DFT results

Be3MgO4 in #8
functional: MACE-MPA-0 (machine-learned potential)
lowest optical phonon at the zone centre (negative if imaginary): 208.9 cm⁻¹

gray tin (tin)
functional: LDA
bulk modulus: 46 GPa
experiment: bulk modulus = 42.5 GPa (semiconducting form)

CHfNNb in #160, (11-20)-oriented surface, d_slab = 9.4 Å
functional: MACE-MPA-0 (machine-learned potential)
surface energy: 2.51 J/m²

RuCu2Al6 in P-3m1, Ni substituting for Cu, 1 in 8
functional: PBE
remark: doubtful: it includes the strain energy of another functional's geometry
substitution energy: -0.77 eV

TaN (tantalum nitride), (10-10) thin film, thickness ≈ 8 Å, Hf substituted for the outermost Ta
functional: WC
work function: 3.87 eV

Cu3Se2 in P-421m, (100) surface, 9.6 Å film
functional: optB88-vdW
work function: 5.68 eV

As2CaPd2 in #139, neutral arsenic-on-calcium antisite, cell size N_atoms = 25
functional: optB88-vdW
density of states within about 0.4 eV of the Fermi level: 0.437 states/eV per atom

Cs2I6Pd in #139, (100)-oriented surface, d_slab = 13.8 Å
functional: HSE06@PBE
calculated smallest direct gap: 1.467 eV